DFT results

SnGeS₂ [P4/mmm, No. 123] was studied in DFT (PBEsol), where its Hill-averaged shear modulus G_H equals 34.67 GPa, its Hill-averaged Young's modulus equals 88.56 GPa, its C11 equals 109.8 GPa, its C12 equals 73.10 GPa, its C13 equals 15.02 GPa and its C33 equals 169.9 GPa.
Within GFN1-xTB (tight binding), W₄NiGaS₈ [F4̄3m, No. 216] is found to have a Hill-averaged shear modulus G_H of 29.76 GPa, a Hill-averaged Young's modulus of 82.19 GPa, a C11 of 147.1 GPa, a C12 of 98.68 GPa, a C44 of 34.17 GPa and a Poisson's ratio (Voigt–Reuss–Hill average) of 0.381.
Within PET-OMat-S (machine-learned potential), PdNi2Sn [P4/mmm] is found to have a Hill-averaged shear modulus G_H of 63.31 GPa, a Hill-averaged Young's modulus of 167.6 GPa, a C11 of 226.1 GPa, a C12 of 121.4 GPa, a C13 of 130.8 GPa and a C33 of 205.3 GPa.
Hg₄SSe₃ [P3m1, No. 156] was studied in PET-OMat-S (machine-learned potential), where its Hill-averaged shear modulus G_H equals 14.79 GPa, its Hill-averaged Young's modulus equals 39.78 GPa, its C11 equals 63.68 GPa, its C12 equals 35.74 GPa, its C13 equals 28.90 GPa and its C33 equals 70.48 GPa.
Within PET-OMat-S (machine-learned potential), Sc₂TiZnN [P4/mmm, No. 123] is found to have a Hill-averaged shear modulus G_H of 83.94 GPa, a Hill-averaged Young's modulus of 203.5 GPa, a C11 of 238.8 GPa, a C12 of 43.08 GPa, a C13 of 61.45 GPa and a C33 of 253.8 GPa.
Within EAM (force field), TiCo₇ [P6̄m2, No. 187] is found to have a Hill-averaged shear modulus G_H of 57.82 GPa, a Hill-averaged Young's modulus of 155.9 GPa, a C11 of 240.7 GPa, a C12 of 146.5 GPa, a C13 of 114.6 GPa and a C33 of 311.1 GPa.
Nb₆Si₂BC [C2/m, No. 12] was studied in PET-OMat-S (machine-learned potential), where its Hill-averaged shear modulus G_H equals 126.3 GPa, its Hill-averaged Young's modulus equals 314.6 GPa, its Poisson's ratio (Voigt–Reuss–Hill average) equals 0.245, its isotropic aggregate V_P equals 7.255 km s⁻¹, its transverse elastic wave velocity in the polycrystal equals 4.215 km s⁻¹ and its θ_D from elastic constants equals 566.4 K.
Within DFT (PBEsol), InGa₅P₃As₃ [Pmm2, No. 25] is found to have a Hill-averaged shear modulus G_H of 43.95 GPa, a Hill-averaged Young's modulus of 109.8 GPa, a Poisson's ratio (Voigt–Reuss–Hill average) of 0.249, a Vickers hardness (empirical model) of 6.636 GPa and an isotropic aggregate V_P of 5.201 km s⁻¹.
Within MACE-MPA-0 (machine-learned potential), TiAlN2 [Cm] is found to have a Hill-averaged shear modulus G_H of 79.16 GPa, a Hill-averaged Young's modulus of 208.8 GPa, a highest Γ-point phonon frequency of the simulation cell of 598.5 cm-1, a total energy with respect to the P3m1-ordered phase of -22.36 meV/atom, a Poisson's ratio (Voigt–Reuss–Hill average) of 0.319 and an isotropic aggregate V_P of 8.594 km s⁻¹. Measurements on Ti0.5Al0.5N (alloy) find a Young's modulus of 450 GPa (film, sputtered coating, approximate value, residual stress -1.5 GPa).
Within PET-OMat-S (machine-learned potential), Cr₂Ti₃Hf₂N₇ [R3m, No. 160] is found to have a Hill-averaged shear modulus G_H of 149.3 GPa, a Hill-averaged Young's modulus of 372.0 GPa, a C11 of 463.7 GPa, a C12 of 156.5 GPa, a C13 of 149.8 GPa and a C33 of 370.3 GPa.
Within PET-OMAD-S (machine-learned potential), Y₂ScAlN₄ [Cmmm, No. 65] is found to have a Hill-averaged shear modulus G_H of 115.4 GPa, a Hill-averaged Young's modulus of 283.0 GPa, a Poisson's ratio (Voigt–Reuss–Hill average) of 0.227, an isotropic aggregate V_P of 7.974 km s⁻¹, a transverse elastic wave velocity in the polycrystal of 4.741 km s⁻¹ and a θ_D from elastic constants of 675.8 K.
Within Stillinger-Weber (force field), ZnHg₂S₃ [Cc, No. 9] is found to have a Hill-averaged shear modulus G_H of 22.50 GPa, a Hill-averaged Young's modulus of 61.09 GPa, a Poisson's ratio (Voigt–Reuss–Hill average) of 0.357, an isotropic aggregate V_P of 3.887 km s⁻¹, a transverse elastic wave velocity in the polycrystal of 1.832 km s⁻¹ and a θ_D from elastic constants of 215.1 K.